First-principles data

Al<sub>4</sub>ThYPr in Imm2, No. 44 by r²SCAN -> ΔE<sub>f</sub> -0.46 eV atom⁻¹
FeHfSb in F-43m, No. 216 by r²SCAN -> ΔE<sub>f</sub> -0.33 eV atom⁻¹
RuThSi<sub>2</sub> in Cmcm, No. 63 by r²SCAN -> ΔE<sub>f</sub> -0.90 eV atom⁻¹
RhOsMoV in P2/m, No. 10 by r²SCAN -> ΔE<sub>f</sub> -0.18 eV atom⁻¹